Compound, Case, Theory, Remark, Bader charge of the attacked W [e], Bader charge of the leaving O [e], Bader charge of the molecule's Br [e], Bader charge of the transferred H [e]
WO₃ with an amorphous structure, "reaction W-O + HBr → W-Br + H-O of one molecule with one W-O bond, product of attack on a representative 1.91 Å W–O bond, attacked W initially coordinated by 5 O, leaving O by 2 W at 108° to that bond", r²SCAN+rVV10, "a learned potential made the glass; its cells are open ones, with large voids; the attacked bond doesn't fully break", 2.92, -1.20, -0.53, 0.64